Computed values

LAK run on cubic pyrochlore yttrium pyrogermanate, +1.2% uniaxial strain parallel to [111] (remark: doubtful) finished: mh* (harmonic average over directions) = 1.643 m_e
PBE run on InHF₂ [#123] finished: mh* (harmonic average over directions) = 0.602 m_e
PBEsol run on potassium lanthanum tin oxide (KLaSn₂O₆) [#38], -1% (010) biaxial strain (remark: doubtful) finished: mh* (harmonic average over directions) = 1.905 m_e
WC run on BiSbO₄ (bismuth antimonate) [#65] finished: mh* (harmonic average over directions) = 0.694 m_e
PBE+D3(BJ) run on W2Mo2S3Se5 [P3m1] finished: mh* (harmonic average over directions) = 0.933 m_e
PBE run on Hf3TiS8 [P-4m2] finished: mh* (harmonic average over directions) = 0.301 m_e
GLLB-SC run on Al2BN3 [P63mc], at 4 GPa finished: mh* (harmonic average over directions) = 0.893 m_e
r²SCAN run on ordered Hg₀.₅Zn₀.₅S [#186], under 1.5 GPa finished: mh* (harmonic average over directions) = 0.295 m_e
PBE run on ordered Sn₀.₂₅Si₀.₇₅O₂ [#65], lattice fixed to that of GeSi₃O₈ finished: mh* (harmonic average over directions) = 1.323 m_e
vdW-DF-cx run on InAlO3 [I4/mcm] (remark: doubtful) finished: mh* (harmonic average over directions) = 2.387 m_e
PBE+D3(BJ) run on 21R-SiC [R3m], +1.5% uniaxial strain along [0001] finished: mh* (harmonic average over directions) = 0.725 m_e [observed: unstrained SiC (6H, P63mc): hole mass = 1 m_e]
r²SCAN run on sodium zinc oxide (Na₂Zn₂O₃) [#14], -3.6% (100) biaxial strain finished: mh* (harmonic average over directions) = 0.826 m_e
PBEsol run on PbCd3S2Se2 [Cm] (remark: doubtful) finished: mh* (harmonic average over directions) = 0.744 m_e
PBEsol run on BeZnSeTe [#156], +3% (0001) biaxial strain finished: mh* (harmonic average over directions) = 0.293 m_e, strain-induced change in total energy = 13.82 meV per atom, direction-averaged in-plane stress σip (positive for tension) = 3.333 GPa
PBE run on calcium zinc oxide (Ca₃ZnO₄) [#166] finished: mh* (harmonic average over directions) = 0.962 m_e, polycrystalline shear modulus in the Voigt-Reuss-Hill approximation = 38.71 GPa, E_Hill = 104.5 GPa, energy per atom referenced to the Imm2 structure = -49.16 meV per atom, Poisson's ratio (Voigt–Reuss–Hill average) = 0.350
PBEsol run on orthorhombic tridymite (silicon dioxide) [#20] (remark: doubtful) finished: mh* (harmonic average over directions) = 2.306 m_e
PBE run on cadmium indium aluminum oxide (CdInAlO₄) [#160], +2.25% [11-20]/[0001] shear strain (remark: doubtful) finished: mh* (harmonic average over directions) = 2.744 m_e
PBE run on AlNbO₄ (aluminium niobate) [#115], under 10 GPa (remark: doubtful) finished: mh* (harmonic average over directions) = 1.126 m_e
PBE run on berlinite aluminium phosphate [#152], -2% (0001) biaxial strain (remark: doubtful) finished: mh* (harmonic average over directions) = 4.139 m_e
r²SCAN run on ZrCoBi intermetallic [#216], (110) in-plane biaxial strain of +4.5%, no out-of-plane cell relaxation finished: mh* (harmonic average over directions) = 0.347 m_e, strain-induced change in total energy = 65.59 meV per atom, direction-averaged in-plane stress σip (positive for tension) = 10.65 GPa
LDA run on ordered Sn₀.₅Ge₀.₅O₂ [#113] finished: mh* (harmonic average over directions) = 1.469 m_e
LAK run on scandium lead tantalum oxide (ScPb₂TaO₆) [#123] (remark: doubtful) finished: mh* (harmonic average over directions) = 0.543 m_e
rev-vdW-DF2 run on hafnium platinum sulfide (HfPtS₄) [#10] finished: mh* (harmonic average over directions) = 0.582 m_e
r²SCAN run on ordered YSc₀.₅Ga₀.₅N₂ [#166], -1.5% uniaxial strain parallel to [1-100] finished: mh* (harmonic average over directions) = 0.605 m_e, strain-induced change in total energy = 1.880 meV per atom, longitudinal stress in uniaxial tension (+) or compression (−) = -3.060 GPa